DFT results

formula	theory	remark	binding energy of the free neutral atom to the sheet (positive if bound) [eV]
an adatom of Hf on free-standing monolayer 1T-HfS2	r2SCAN+rVV10	depends on the cell's size; not checked against measurements	5.03
freestanding 2H-WSe2 (monolayer, 2% biaxial tensile strain) with one adsorbed Ti atom	rev-vdW-DF2	not checked against measurements	3.23